Computed values

We ran r2SCAN+rVV10 on ScRbTe<sub>2</sub> in No. 164 and found that its net moment is 0.0 μB per atom. When Sn<sub>2</sub>Al<sub>3</sub>RbAs<sub>6</sub> in No. 119 is calculated with DFT-HSE06, the theoretical least direct gap is 0.26 eV. When RuNi<sub>2</sub>V<sub>5</sub> in No. 123 is calculated with DFT-r2SCAN, the shear modulus is 78 GPa and the Young's modulus is 208 GPa. We ran r2SCAN, against HSE06's band edges on N<sub>O</sub> in HfBa<sub>2</sub>O<sub>4</sub> in No. 139 and found that its defect's donor level, below the conduction-band bottom is 3.56 eV, its defect's acceptor level, above the valence-band top is 1.96 eV and its depth of N's deepest level is 1.96 eV. When TlY(C2O4)2·4H2O in I41/a is calculated with DFT-r2SCAN, the net moment is 0.0 μB per atom. We ran r2SCAN+U+rVV10 on Cr<sub>4</sub>Si<sub>2</sub>O<sub>9</sub>F<sub>2</sub> in No. 150 and found that its density is 3.95 g/cm³ and its energy above competing phases is 49 meV/atom. We ran r2SCAN+rVV10 on TiBaLi<sub>2</sub>Se<sub>4</sub> in No. 121 and found that its density is 4.13 g/cm³, its energy above competing phases is 34 meV/atom and its cohesive energy is 4.25 eV/atom. When Sc<sub>3</sub>Gd<sub>2</sub>Rb<sub>5</sub>O<sub>10</sub> in No. 12 is calculated with r2SCAN+rVV10, the largest atomic moment is 6.85 μB, the magnetisation is 0.00 T and the lead of parallel spins over the best other order is -1 meV per magnetic atom. When Ir<sub>6</sub>LaPbNaB<sub>7</sub>N<sub>7</sub>Te<sub>12</sub> in No. 143 is calculated with r2SCAN+rVV10, the barrier to sliding is 0.66 meV/Å². When NbTiTe<sub>4</sub> in No. 12 (without spin polarization) is calculated with r2SCAN+D4, the volume is 28 Å³ per atom. When HfSr<sub>2</sub>GeO<sub>6</sub> in No. 87 is calculated with DFT-HSE06, the theoretical band gap is 6.4 eV. When a (116)-oriented SnHg<sub>2</sub>S<sub>4</sub> surface in No. 82 is calculated with r2SCAN+rVV10, the surface energy is 0.5 J/m². We ran r2SCAN+rVV10, against HSE06's band edges on Sn<sub>Sb</sub> in paraelectric SbSI and found that its defect's donor level, below the conduction-band bottom is 1.58 eV, its defect's acceptor level, above the valence-band top is 0.71 eV and its defect's deepest level, from the nearer band edge is 0.71 eV. When PdSrSe in No. 139 is calculated with DFT-r2SCAN, the energy of formation is -1.2 eV per atom. When Cu<sub>2</sub>SiTe<sub>3</sub> in No. 9 is calculated with DFT-HSE06, the theoretical band gap is 0.8 eV. We ran DFT-HSE06 on full-Heusler TiRu<sub>2</sub>Ge and found that its theoretical least direct gap is 0.93 eV, its theoretical band gap with spin-orbit coupling is 0.66 eV, its density is 9.86 g/cm³ and its energy above competing phases is -255 meV/atom. When a (100)-oriented ZnMgSiO<sub>4</sub> surface in No. 62 is calculated with DFT-r2SCAN, the surface energy is 0.8 J/m². We ran DFT-r2SCAN on TaIO<sub>5</sub> in No. 6 and found that its density is 6.11 g/cm³, its energy above competing phases is 59 meV/atom and its cohesive energy is 4.94 eV/atom. We ran r2SCAN+rVV10 on CsNbWO5F2 in P1 and found that its density is 5.56 g/cm³ and its cohesive energy is 6.03 eV/atom. We ran vdW-DF3-opt2 on Nb<sub>4</sub>CH<sub>3</sub>S<sub>8</sub> in No. 160 and found that its energy of formation is -0.9 eV per atom. When a (01-11)-oriented Al<sub>3</sub>Cu<sub>2</sub>Ni surface in No. 164 (without spin polarization) is calculated with DFT-r2SCAN, the surface energy is 1.5 J/m². We ran HSE06+D3 on Cd<sub>4</sub>Mg<sub>3</sub>CaGe<sub>8</sub>N<sub>16</sub> in No. 1 and found that its volume is 12 Å³ per atom. We ran DFT-HSE06 on GeS<sub>2</sub> in No. 147 and found that its theoretical least direct gap is 1.58 eV. When CaO in No. 194 is calculated with DFT-r2SCAN, the theoretical band gap is 3.9 eV. Measurements on CaO (Fm-3m) find a band gap of 6.9 eV (direct, optical).